PET-MAD-S 1.6 (machine-learned potential) gives Cs$_{2}$Cu$_{2}$Cl$_{2}$IBr (space group Amm2, #38) (+4.5% strain along [001], no Poisson relaxation) a lowest zone-center optical phonon frequency (negative if imaginary) of 37.04 cm^-1.
GFN1-xTB (tight binding) predicts that B2NP (space group P-4m2) has a lowest zone-center optical phonon frequency (negative if imaginary) of 232.3 cm^-1.
PET-MAD-S 1.6 (machine-learned potential) predicts that ilmenite-type ZnSnO3 (space group R-3) has a lowest zone-center optical phonon frequency (negative if imaginary) of 120.6 cm^-1.
MACE-MPA-0 (machine-learned potential) gives LaAgSi (space group I$\bar{4}$m2, #119) a lowest zone-center optical phonon frequency (negative if imaginary) of 70.99 cm^-1.
r2SCAN gives Hf$_{6}$CNO (space group P312, #149) (uniaxial [1$\bar{1}$00] strain of -3%) a lowest zone-center optical phonon frequency (negative if imaginary) of 91.28 cm^-1.
PBEsol gives Zr$_{8}$Pt$_{2}$AgAu (space group I4/mmm, #139) (-2.4% biaxial strain parallel to (100)) a lowest zone-center optical phonon frequency (negative if imaginary) of 15.47 cm^-1.
SevenNet-l3i5 (machine-learned potential) predicts that Sc$_{2}$YAlN$_{4}$ (space group P3m1, #156) has a lowest zone-center optical phonon frequency (negative if imaginary) of 108.0 cm^-1.
MACE-MPA-0 (machine-learned potential) gives CrRh$_{4}$ (space group I4/mmm, #139) a lowest zone-center optical phonon frequency (negative if imaginary) of 105.4 cm^-1.
PET-OMAD-S (machine-learned potential) gives Lu$_{2}$RuP (space group Amm2, #38) (remark: doubtful: it relaxed to a cell whose proportions differ from the given one's by over 8%) a lowest zone-center optical phonon frequency (negative if imaginary) of 99.01 cm^-1.
r2SCAN predicts that Na$_{2}$InAlSe$_{4}$ (space group I$\bar{4}$, #82) (lattice fixed to that of Ag$_{2}$InAlSe$_{4}$) has a lowest zone-center optical phonon frequency (negative if imaginary) of 28.68 cm^-1.
PBEsol gives AuGeAs2 (space group C2/m) (+0.75% biaxial strain in the (010) plane) a lowest zone-center optical phonon frequency (negative if imaginary) of 50.88 cm^-1.
MACE-MPA-0 (machine-learned potential) predicts that La$_{2}$NiSb (space group Amm2, #38) has a lowest zone-center optical phonon frequency (negative if imaginary) of 65.80 cm^-1.
PET-OMat-S (machine-learned potential) predicts that HfSi$_{3}$CGe$_{3}$ (space group R3m, #160) has a lowest zone-center optical phonon frequency (negative if imaginary) of 54.46 cm^-1.
PBEsol gives WTaMoRu (space group P4mm) a lowest zone-center optical phonon frequency (negative if imaginary) of 110.0 cm^-1, a phonon-limited basal-plane resistivity at 300 K of 49.57 μΩ cm, a c-axis ρ$_{e}$-ph at 300 K of 59.67 μΩ cm, an electron-phonon interaction constant lambda of 1.028 and an electron mean free path λ (300 K) of 3.391 nm.
HSE06 gives BeZn$_{2}$Te$_{3}$ (space group P3m1, #156) a lowest zone-center optical phonon frequency (negative if imaginary) of 41.79 cm^-1.
LDA gives AgBiSTe (space group R3m, #160) a lowest zone-center optical phonon frequency (negative if imaginary) of 72.03 cm^-1.
r2SCAN predicts that cristobalite-type aluminum phosphate (space group I$\bar{4}$, #82) (uniaxial [100] strain of +1.5%) has a lowest zone-center optical phonon frequency (negative if imaginary) of 112.8 cm^-1.
PBEsol predicts that LiSc$_{2}$TaO$_{6}$ (space group R3, #146) (+1.5% biaxial strain parallel to (0001)) has a lowest zone-center optical phonon frequency (negative if imaginary) of 154.3 cm^-1.
r2SCAN gives Hf$_{2}$W$_{3}$ (space group R$\bar{3}$m, #166) (lattice fixed to that of Ti$_{2}$W$_{3}$) a lowest zone-center optical phonon frequency (negative if imaginary) of 137.3 cm^-1.
PET-MAD-S 1.6 (machine-learned potential) gives BaSrTe2 (space group R3m) a lowest zone-center optical phonon frequency (negative if imaginary) of 75.06 cm^-1, a direction-averaged lattice contribution to the thermal conductivity at 300 K of 3.496 W/m-K, a lattice contribution to the thermal conductivity normal to the c axis at 300 K of 3.233 W/m-K, a lattice contribution to the c-axis thermal conductivity at 300 K of 4.023 W/m-K and a κ$_{l}$,avg (300 K, no isotope scattering) of 3.560 W/m-K.
r²SCAN+D3(BJ) gives NaBO2 (space group C2/c) (on the lattice of AgBO2) a lowest zone-center optical phonon frequency (negative if imaginary) of 25.65 cm^-1.
GAM gives AgIn$_{3}$Sb$_{2}$Te$_{2}$ (space group P$\bar{4}$m2, #115) (+3% biaxial strain parallel to (001)) a lowest zone-center optical phonon frequency (negative if imaginary) of 29.29 cm^-1.
PBEsol gives Nb3Ni2 (space group I4/mmm) a lowest zone-center optical phonon frequency (negative if imaginary) of 110.1 cm^-1, a phonon-limited basal-plane resistivity at 300 K of 20.91 μΩ cm, a c-axis ρ$_{e}$-ph at 300 K of 42.39 μΩ cm, an electron-phonon interaction constant lambda of 0.554 and an electron mean free path λ (300 K) of 4.344 nm.
PBEsol gives NiPt$_{2}$ (space group I4/mmm, #139) a lowest zone-center optical phonon frequency (negative if imaginary) of 101.7 cm^-1.
HSE12 gives Ni3PdIn4 (space group Im-3m) a lowest zone-center optical phonon frequency (negative if imaginary) of 70.10 cm^-1.
r2SCAN predicts that RbCO3 (space group R-3c) (-2.4% biaxial strain in the (11-20) plane) has a lowest zone-center optical phonon frequency (negative if imaginary) of -28.87 cm^-1.
r2SCAN predicts that MgHgTh2N4 (space group Pmm2) has a lowest zone-center optical phonon frequency (negative if imaginary) of 51.10 cm^-1.
PBEsol predicts that BaCaMo$_{2}$N$_{2}$ (space group P$\bar{4}$m2, #115) has a lowest zone-center optical phonon frequency (negative if imaginary) of 86.31 cm^-1, a phonon-limited basal-plane resistivity at 300 K of 18.00 μΩ cm, an electron-phonon interaction constant lambda of 0.285 and an electron mean free path λ (300 K) of 9.523 nm.
HISS predicts that LaHS$_{2}$ (space group P2$_{1}$/m, #11) (uniaxial [100] strain of -3%) has a lowest zone-center optical phonon frequency (negative if imaginary) of 70.16 cm^-1.
r2SCAN gives SrMgNI (space group P$\bar{6}$m2, #187) a lowest zone-center optical phonon frequency (negative if imaginary) of 41.70 cm^-1.
PBEsol predicts that Ta$_{2}$Zr$_{2}$CN (space group P3m1, #156) has a lowest zone-center optical phonon frequency (negative if imaginary) of 57.81 cm^-1, a phonon-limited basal-plane resistivity at 300 K of 61.06 μΩ cm, a c-axis ρ$_{e}$-ph at 300 K of 104.0 μΩ cm, an electron-phonon interaction constant lambda of 0.594 and an electron mean free path λ (300 K) of 3.097 nm.
PBEsol gives InGaBP$_{3}$ (space group P3m1, #156) a lowest zone-center optical phonon frequency (negative if imaginary) of 55.10 cm^-1.